Computed values

| crystal | symmetry | system | method | remark | result |
|---|---|---|---|---|---|
| InGaZnO4 | P2/m | nearest-neighbor Va_In–N_O pair, Ga and Zn ordered in rows, charge 0, spin 1, on the In site with 6 O at a mean 2.19 Å and the O site with 1 Ga and 3 In at a mean 2.15 Å, about C1 symmetry, nucleus: O with 2 Ga at 1.87 to 2.19 Å and 2 Zn at 1.95 to 1.97 Å, 3.06 Å from the atom with the most spin | PBEsol on HSE06 geometries | - | isotropic ¹⁷O hyperfine constant A_iso -4.89 MHz; axial component of the ¹⁷O hyperfine tensor, (A∥ − A_iso)/2 -2.22 MHz; atomic spin population (Voronoi partitioning) 0.026 electrons |
| P2/IrAl(110) with mixed Al/Ir termination | - | - | rev-vdW-DF2 | an adsorbate's atoms are at most weakly bonded to each other | Bader net charge Q_ads -0.56 e; adsorbate-induced work function change, one adsorbate per 1.02 nm² 0.04 eV; highest harmonic vibrational frequency of the adsorbate 340 cm^-1 |
| acetylacetone (enol) adsorbed on dried amorphous SiO2, with strained, exposed Si and 1.4 free OH per nm² | - | coverage 0.69 per nm², reacted: split into C5H7O2 (on Si) and H (on O), 1 O-H bond opened | RPBE-D3//r2SCAN+rVV10 | the same calculation in r2SCAN+rVV10 missed its lab check; one small patch, and a learned potential made the glass; the surface is metastable, as it has a lower form; other products may be lower | adsorption energy of the reacted state relative to the gas-phase molecule (negative if exothermic) -2.15 eV |
| amorphous-phase Ga2O3 | - | O atom (of a hydroxyl; neighbours Ga at 1.85 Å (which has 4 O), Ga at 2.10 Å (5 O); H at 0.978 Å; 0.98 Å from the defect) at interstitial H (charge -1; as a hydroxyl; nearest metals Ga at 2.4 Å, Ga at 2.6 Å, Ga at 2.7 Å, Ga at 2.8 Å and Ga at 2.9 Å) | LAK ΔSCF on r2SCAN geometries | a learned potential made the glass; metals trap two of the electrons, and in HSE06 such forms are almost never as stable as charge +1; includes a lasting rearrangement of the glass; without the cell's charged background, about 0.2 eV higher per unit of positive charge | O 1s core-level binding energy shift relative to the O average in the defect-free film 0.68 eV |
| gas-phase reaction Mg(iBu)2 → Mg(iBu) + iBu | - | - | a collision-limit estimate on ωB97M-V//PBE0-D3(BJ) | not checked against measurements | maximum possible log10 k∞ at 200 °C, k∞ in s⁻¹ -8.1; maximum possible log10 k∞ at 300 °C, k∞ in s⁻¹ -3.1; maximum possible log10 k∞ at 400 °C, k∞ in s⁻¹ 0.4 |
| SiH4 on Si-terminated tetragonal WSi2(112) | - | - | detailed balance with unit sticking on r2SCAN+rVV10//rev-vdW-DF2 | the same calculation in rev-vdW-DF2 missed its lab check on binding energies | common logarithm of the desorption rate coefficient k_des in s⁻¹ at 200 °C 11.5; common logarithm of the desorption rate coefficient k_des in s⁻¹ at 300 °C 11.7; common logarithm of the desorption rate coefficient k_des in s⁻¹ at 400 °C 11.8 |
| Ru | P6_3/mmc | free-standing (10-10) nanofilm (thickness 1.88 nm), 16-atomic-layer slab, Ru termination on both sides, each cut 0.78 Å above the adjacent layer, 300 K, current ∥ [0001] | RPBE on rescaled r2SCAN geometries | not checked against measurements; functionals differ widely on its moments | ballistic Landauer conductance per unit width at μ − EF = -0.2 eV 29.1 G₀/nm; ballistic Landauer conductance per unit width at μ − EF = -0.1 eV 27.9 G₀/nm; ballistic Landauer conductance per unit width at μ − EF = +0.1 eV 25.7 G₀/nm; ballistic Landauer conductance per unit width at μ − EF = +0.2 eV 27.5 G₀/nm |
| loss of O⁺ from gas-phase TaOCl2⁺ leaving neutral TaCl2 | - | - | ωB97M-V//ωB97X-D3(BJ) | not checked against measurements; a ground state's spin is unsure | dissociation energy D_0 13.09 eV |